First-principles data

tetragonal Ba4 C2 Cu1 Li1 O10 [No. 121], positive charge carriers (holes) by r2SCAN with spin–orbit coupling (remark: The undoped crystal's own electrons and holes change the coefficient by 10 μV/K or more up to 10¹⁸ per cm³ at 900 K, and the second set's often at heavier doping and lower temperature too. Those values hang on the gap, and on giving electrons and holes the same relaxation time. r2SCAN usually makes a gap too narrow. HSE06 gives these bands a gap of 2.69 eV) => maximum S²σ/τ at room temperature 7.5 ×10¹⁰ W/(m K² s), maximum S²σ/τ at 600 K 13 ×10¹⁰ W/(m K² s), maximum S²σ/τ at 900 K 18 ×10¹⁰ W/(m K² s)
YPt5Al2 [I4/mmm] by PBEsol with spin–orbit coupling => ρa(300 K) 14 μΩ cm, c-axis resistivity at room temperature 11 μΩ cm
CsAu3Se2 [P-3m1] by r2SCAN with spin–orbit coupling => thermoelectric power of the undoped crystal at 900 K with density-of-states scattering 42 uV/K
orthorhombic Be1 Cd1 O2 [No. 33] by r²SCAN (remark: signs depend on the cell's orientation) => r33 (ionic) 1.06 pm/V, r13 (ionic) -0.88 pm/V, r51 (ionic) -0.74 pm/V, r23 (ionic) -0.93 pm/V, r42 (ionic) -0.68 pm/V
hexagonal Co1 Ga1 Th1 [No. 189] by r²SCAN => phonon energy at which the cumulative resistivity at 77 K reaches 50% of its total 12 meV
orthorhombic Ag2 Ge1 S2 Te1 [No. 44] by r2SCAN+rVV10 and r2SCAN => elastic modulus c44 20.3 GPa, elastic modulus c55 14.9 GPa, elastic modulus c66 5.3 GPa
monoclinic Ga2 In1 N3 [No. 9], positive charge carriers (holes) by HSE06 with spin–orbit coupling => Seebeck coefficient (1e+18 cm⁻³ doping, 900 K) 766 uV/K, Seebeck coefficient (1e+19 cm⁻³ doping, 900 K) 567 uV/K, Seebeck coefficient (1e+20 cm⁻³ doping, 900 K) 370 uV/K, Seebeck coefficient (1e+21 cm⁻³ doping, 900 K) 182 uV/K
monoclinic B2 Mg3 O8 Pt1 [No. 12], at 300 kelvin by r²SCAN => phonon thermal conductivity along the a axis 11 W/mK, lattice thermal conductivity κl in the b direction 40 W/mK, c-axis lattice thermal conductivity 21 W/mK